First-principles data

When Zn-Si co-doped wurtzite Al0.75Sc0.25N with 4.17% Zn and 4.17% Si on the cation sites (zero pressure, one Al32Sc12Si2Zn2N48 SQS) is calculated with HSE06, the longitudinal sound speed along c at open circuit is 9.19 km/s.

When antipolar orthorhombic (Pbca) Hf0.5Zr0.5O2 with W on 6.25% of the cation sites and charge-compensating vacancies on 3.12% of the cation sites (zero pressure, one Zr15Hf14W2O64 SQS) is calculated with r2SCAN (remark: not checked against measurements), the energy relative to the polar Pca21 phase is 2.6 meV per formula unit.